Q: What does DFT-PBEsol give for Mo2LaSiGeC (No. 99)?
A: The density of states within about 0.2 eV of the Fermi level is 0.478 states/eV per atom, the shear modulus (Hill average) is 106.1 GPa, the Young's modulus (Hill average) is 264.5 GPa, the elastic constant C11 is 389.6 GPa, the elastic constant C12 is 84.32 GPa and the elastic constant C13 is 87.96 GPa.

Task: estimate the LAK result for ZrTe (P-6m2) (+2.4% uniaxial strain along [11-20], other dimensions held).
Answer: density of states within about 0.2 eV of the Fermi level 0.139 states/eV per atom

Q: What does revTPSS give for Cd2SnS2Se (No. 107)?
A: The density of states within about 0.2 eV of the Fermi level is 0.134 states/eV per atom.

Q: What does DFT-HSE06 give for HgSe2 (No. 225)?
A: The density of states within about 0.2 eV of the Fermi level is 0.661 states/eV per atom and the mean Fermi velocity is 7.904 10⁵ m/s.

Task: estimate the DFT-PBEsol result for Mo4Ti3 (No. 139).
Answer: density of states within about 0.2 eV of the Fermi level 1.068 states/eV per atom, shear modulus (Hill average) 78.75 GPa, Young's modulus (Hill average) 207.0 GPa, elastic constant C11 355.9 GPa, elastic constant C12 115.5 GPa and elastic constant C13 118.6 GPa

Q: What does AM05 give for Ni2CoPb (F-43m) (on the lattice of Ni2CoSn)?
A: The density of states within about 0.2 eV of the Fermi level is 1.150 states/eV per atom, the mean Fermi velocity is 2.162 10⁵ m/s and the largest spin moment on one atom is 0.002 μB.

Task: estimate the DFT-r2SCAN result for Zr2Mn2CGe2 (No. 139).
Answer: density of states within about 0.2 eV of the Fermi level 0.443 states/eV per atom, spin polarisation near the Fermi level -11.43 % and largest spin moment on one atom 3.037 μB

Q: What does r2SCAN-L give for Ta2C3 (No. 63)?
A: The density of states within about 0.2 eV of the Fermi level is 0.308 states/eV per atom.

Q: What does r2SCAN+rVV10 give for SnHgS (No. 63) (under 2 GPa pressure)?
A: The density of states within about 0.2 eV of the Fermi level is 0.098 states/eV per atom.

Q: What does AM05 give for Zr5Cu3 (P4/mmm)?
A: The density of states within about 0.2 eV of the Fermi level is 0.814 states/eV per atom.

Q: What does DFT-r2SCAN give for CsCl-type yttrium phosphide?
A: The density of states within about 0.2 eV of the Fermi level is 0.334 states/eV per atom.

Task: estimate the rev-vdW-DF2 result for PtVSe3Te (No. 8) ((100) in-plane biaxial strain of +1%) (remark: doubtful: the average over energy may be far from the value at the Fermi level itself, and can even change the other way).
Answer: density of states within about 0.2 eV of the Fermi level 0.477 states/eV per atom and spin polarisation near the Fermi level 50.70 %

Q: What does vdW-DF-cx give for PdCo2Fe (No. 123) (lattice fixed to that of FeCo2Ni)?
A: The density of states within about 0.2 eV of the Fermi level is 0.982 states/eV per atom, the mean Fermi velocity is 3.110 10⁵ m/s, the spin polarisation near the Fermi level is -31.75 % and the largest spin moment on one atom is 2.526 μB.

Q: What does vdW-DF3-opt2 give for RhTi2 (No. 139) (under 10 GPa pressure)?
A: The density of states within about 0.2 eV of the Fermi level is 0.436 states/eV per atom and the mean Fermi velocity is 4.484 10⁵ m/s.

Task: estimate the DFT-HSE06 result for Sn3In2Pd3 (No. 166) (under 5 GPa pressure).
Answer: density of states within about 0.2 eV of the Fermi level 0.314 states/eV per atom

Q: What does DFT-HSE06 give for YScAu2Sn2 (P3m1) (remark: doubtful: the average over energy may be far from the value at the Fermi level itself, and can even change the other way)?
A: The density of states within about 0.2 eV of the Fermi level is 0.134 states/eV per atom.